r2SCAN+rVV10 run on Sc₂Be₃C₃ (#194) finished: magnetic moment = 0.0 μB/atom
r2SCAN+rVV10 run on RbSbO₃ (#148) finished: magnetic moment = 0.0 μB/atom
r2SCAN run on sodium tricyanomethanide (NaC₄N₃) (#167) finished: magnetic moment = 0.0 μB/atom
r2SCAN run on TaMn4Fe3 (P-3m1) (remark: the magnetic order is undecided) finished: magnetic moment = 0.0 μB/atom
r2SCAN run on CsAuHg (Cmcm) finished: magnetic moment = 0.0 μB/atom
PBEsol run on Ba₂LaNbO₆ (#12) finished: magnetic moment = 0.0 μB/atom
r2SCAN run on EuMgH₄ (#36) finished: magnetic moment = 1.2 μB/atom
r2SCAN run on MnZn₇ (#225) finished: magnetic moment = 0.0 μB/atom
r2SCANh run on K3TaS4 (Pnma) finished: magnetic moment = 0.0 μB/atom
r2SCAN run on Rb2YbF4 (Cmce) finished: magnetic moment = 0.0 μB/atom
r2SCAN run on TmMn₆Sn₆ (#191) (remark: 4f moments left out) finished: magnetic moment = 0.0 μB/atom
PBE run on LiNbOsSi (#216) finished: magnetic moment = 0.0 μB/atom
r2SCAN run on dicalcium ruthenate (Ca₂RuO₄) (#14) (remark: the magnetic order is undecided) finished: magnetic moment = 0.3 μB/atom
r2SCAN run on Y₂HgO₂Cl₄ (#4) finished: magnetic moment = 0.0 μB/atom
r2SCAN+rVV10 run on Pd₂GaBr₇ (#12) finished: magnetic moment = 0.0 μB/atom
PBE run on Ir2Sn (Pnma) finished: magnetic moment = 0.0 μB/atom